crystal  space group  system  functional  result  experiment
Ca6 Ge1 O18 Ti5  P2_1  -  r²SCAN, of the electrons alone, at long wavelengths  refractive index 2.309; refractive index anisotropy (Δn) 0.016  -
RbPbF3  R3c  -  r2SCAN  largest squared coupling factor of the longitudinal thickness mode 14.9 %; piezoelectric charge coefficient d_33 along the direction of its maximum 61.9 pC/N; largest e_33 over all crystal orientations 0.92 C/m2; largest transverse piezoelectric stress coefficient e31,f of a film clamped in plane 1.11 C/m2; piezoelectric voltage coefficient g_33 along the direction of its maximum 313.5 mV m/N; max. harvester FoM e31,f²/ε 9.6 GPa  -
KPt4Ge  P-6m2  -  a learned potential, on a structure that the potential relaxed and DFT didn't  mean atomic volume of the structure optimised with a machine-learned potential and not with DFT 18.42 Å³/atom; energy of formation ΔE_f from a machine-learned interatomic potential at the geometry optimized with that potential rather than DFT -0.183 eV atom⁻¹; MLIP energy above competing phases (MLIP-relaxed structure, no DFT relaxation) 76 meV/atom  -
H1 Mn1 Rh2  I-4m2  -  r2SCAN  highest magnetic moment on any atom 3.63 μB; magnetization 0.00 T; Fermi-level spin polarization magnitude 0.0 %; energy change from FM to the most stable non-FM ordering -175 meV per magnetic atom  -
H8 Rh2 Ru1  P4/mmm  -  r2SCAN  ΔH_f 0.01 eV atom⁻¹  -
K2SnS3 (potassium trithiostannate)  Cmc2_1  gap: HSE06, wavelength: 589, thickness: 500  r²SCAN+rVV10  theoretical E_P at the smallest direct gap 0.00 eV  -
Al1 Ba1 Ge1 H1  P3m1  temperature: 300, bands: hse06, carriers: holes, doping: 19  phonons at Γ and the response to a field (r²SCAN)  static dielectric constant used in AMSET 18.0; ħω_po 28 meV  -
CuHfTaS5  Cmc21  -  r²SCAN+rVV10  volumetric mass density 5.72 g cm⁻³; E_compound − E_competing phases 51 meV/atom; crystal binding energy relative to isolated atoms 5.52 eV atom⁻¹  -
Mg1 P2 Zn2  P-3m1  temperature: 300, grain: 50  Boltzmann equation in PET-MAD (on a structure that the potential relaxed and DFT didn't)  κ-weighted median phonon MFP (MLIP, BTE, 300 K) 15.2 nm; mean phonon thermal conductivity κ_ph at room temperature and 50 nm grain size from the Boltzmann transport equation with a machine-learned interatomic potential 2.1 W m⁻¹ K⁻¹  -
Pb1 S1 Se1 Sr1  R3m  -  r²SCAN+rVV10  magnetization M 0.00 μ_B/atom  -
S4 Ti1 Zr1  P2/m  -  r²SCAN+rVV10  V/N 21.1 Å³/atom  -
S1 Se1 Sn1 Sr1  P4mm  gap: own, wavelength: 589, thickness: 500  r2SCAN  theoretical E_P at the smallest direct gap 2.35 eV  -
Rb2PdF6  Fm-3m  -  HSE06  theoretical smallest valence-to-conduction band separation at the same k-point 4.61 eV  -
Ba1 C1 F1 Li1 O3  P-6  -  r²SCAN+rVV10  theoretical bandgap energy 4.87 eV  -
H2 Na1 O4 V1  C2  -  r2SCAN  ΔH_f -1.88 eV atom⁻¹  -
Cl2 O6 Se2 Sr3  C2  -  at 0 K, r²SCAN  largest clamped electro-optic coefficient 1.55 pm/V; largest clamped electro-optic figure of merit n³r/ε with ε along the field 0.90 pm/V; n³r^S in the optimum orientation 8.5 pm/V  -
Li2Cd3PbBi4  P4/mmm  -  r²SCAN, from the optical spectrum  intraband plasma frequency 7.25 eV  -
monoclinic yttrium niobate  -  -  r2SCAN  high-frequency relative permittivity 4.47; frequency of the softest optical mode at the Brillouin-zone center 131 cm-1; wavenumber of the highest vibrational mode at the Brillouin zone center with TO–LO splitting 845 cm-1; average frequency of the IR-active modes 194 cm-1  -
NaYS2 (sodium yttrium sulfide)  R-3m  -  r2SCAN  electron effective mass 0.57 m₀  -
Cl5 K1 S1  C2  -  HSE06  V/N 28.8 Å³/atom  -
S7 Sc2 Zr3  C2/m  -  r2SCAN  ΔH_f -1.97 eV atom⁻¹  -
Ti2GaH  I4/mcm  -  r²SCAN+rVV10  volumetric mass density 5.48 g cm⁻³; E_compound − E_competing phases -36 meV/atom; crystal binding energy relative to isolated atoms 4.38 eV atom⁻¹; density of states at the Fermi level 0.49 per eV per atom  -
Li2HgSnSe4  I-4  -  HSE06  theoretical bandgap energy 2.16 eV  Li2HgSnSe4 (Pmn21): band gap 1.93 eV (single crystal)
matlockite-type lead fluorobromide  -  -  HSE06  theoretical smallest valence-to-conduction band separation at the same k-point 3.50 eV  -